Simulation summary

1. bare Mo(110) as against amorphous SiO₂ with 4.1 × 10¹⁴ OH/cm², initial uptake of MoCl5 after the inhibitor butanal (100 Pa; a layer with a one-molecule gap in each cell wherever it stays), precursor at 10 Pa: transition-state theory on r2SCAN+rVV10 (no better than guessing on published processes) (remark: this method missed its lab check on sticking probabilities; first steps on ideal surfaces, not a film's selectivity; one patch of a glass that a learned potential made; the limits are for a further step that takes 1 s or no time; the slab has a lower form; this approach missed its lab check on selectivity; uptake on Mo(110) is rough; uptake on SiO2 may be too low) lower bound on log10 of the ratio of uptake rates, Mo(110) to SiO₂, at 550 °C 0.8, maximum log10 ratio of uptake rates, Mo(110) over SiO₂, at 550 °C (upper bound) 2.2